Calculated properties

## Li₂EuSiO₄ in I-42m
r2SCAN results
density: 4.84 g/cm³
energy above competing phases: 5 meV/atom
cohesive energy: 5.53 eV/atom